DFT results

Ge2SSe, sheet, +2% biaxial strain in its plane | GGA-PBEsol | mean distance to the nearest neighbour: 2.437 Å | height between the outermost atoms: 2.476 Å | shortest distance from Ge to its first shell of neighbours: 2.366 Å | longest distance from Ge to its first shell of neighbours: 2.655 Å
titanium orthosilicate [Cc], at the lattice parameters of GeSiO4 | GGA-PBE | mean distance to the nearest neighbour: 1.691 Å | mean distance from the Ti site to its 4 nearest neighbours: 1.817 Å
GdPd2P2 [I4/mmm], at the lattice parameters of CaPd2P2 | GGA-PBE | mean distance to the nearest neighbour: 2.503 Å | mean distance from the Gd site to its 16 nearest neighbours: 3.179 Å
NiFe [R-3m], biaxially strained by +1.6% in the (0001) plane, cell otherwise fixed | GGA-PBE | mean distance to the nearest neighbour: 2.539 Å | shortest distance from Fe to its first shell of neighbours: 2.539 Å | longest distance from Fe to its first shell of neighbours: 2.556 Å
YInAlN3 [P3m1], biaxially strained by -3% in the (0001) plane, cell otherwise fixed | GGA-PBEsol | mean distance to the nearest neighbour: 2.188 Å | shortest distance from Al to its first shell of neighbours: 2.102 Å | longest distance from Al to its first shell of neighbours: 2.123 Å
Li2LaCd [Fm-3m], on the lattice of Li2LaIn | GGA-PBE | mean distance to the nearest neighbour: 3.087 Å | mean distance from the Cd site to its 8 nearest neighbours: 3.087 Å
gold(I) iodide [P6_3mc] | GGA-PBEsol (remark: doubtful) | mean distance to the nearest neighbour: 2.749 Å | lattice constant c: 7.308 Å
Hf2ZrVO8 [Cmmm], biaxially strained by -3.6% in the (001) plane, cell otherwise fixed | r²SCAN | mean distance to the nearest neighbour: 1.945 Å | shortest distance from Zr to its first shell of neighbours: 1.997 Å | longest distance from Zr to its first shell of neighbours: 2.083 Å